Calculated properties

compound, system, functional, theoretical band gap [eV]
ZrTe, "(110) film, about 10 Å thick, with S for the outermost Te", HISS, 0.00